Simulation summary

Crystal	Symmetry	Theory	Result
HgCs₂TeBr₆	Fm3̄m, No. 225	r2SCAN+rVV10	n(Te 5p) per atom summed over filled states 3.2; n(Br 4p) per atom summed over filled states 5.5; centre of gravity of the occupied Br 4p states with respect to the Fermi energy -3.75 eV
C₂H₈I₃N	Pccn, No. 56	r2SCAN+rVV10	n(I 5p) per atom summed over filled states 5.2; centroid of the occupied I 5p PDOS (E_VBM = 0) -1.24 eV